Calculated properties

low-density amorphous structure of InGaZnO₄ at 4.75 grams per cubic centimetre, O atom (bonded to 1 In, 1 Ga and 1 Zn; 3.58 Å from the defect) at interstitial H (charge +1; as a hydroxyl; nearest metals In at 2.6 Å, In at 2.6 Å, Ga at 2.8 Å, Zn at 3.4 Å and In at 3.5 Å) / HSE06 on r2SCAN geometries (remark: such values missed their lab check; a learned potential made the glass) / quadrupole coupling C_Q of ¹⁷O: 5.97 MHz
free-standing single layer of 1T-SnSe₂ with one adsorbed fluorine atom / rev-vdW-DF2 (remark: the same atoms are lower as another defect; such values missed their lab check) / transition level above valence band (+2/+1): -0.35 eV / transition level below conduction band (+2/+1): 1.06 eV / transition level relative to the vacuum level (+2/+1): -6.52 eV
gas-phase dissociation Ge(OH)(acac)⁺ → Ge(acac)⁺ + OH, acac: acetylacetonato / ωB97M-V//ωB97X-D3(BJ) (remark: not checked against measurements) / dissociation energy at 0 K: 1.78 eV
NF₃(ads) on a-SiO₂, OH site density 4.1 /nm², coverage 0.69 per nm², reacted: split into NOF (with O from the surface, unbound) and 2 × F (on Si), 2 F-N bonds opened / rev-vdW-DF2//r2SCAN+rVV10 (remark: the same calculation in r2SCAN+rVV10 missed its lab check; one small patch, and a learned potential made the glass; the surface is metastable, as it has a lower form; other products may be lower) / reactive adsorption energy from the gas (negative if exothermic): -4.42 eV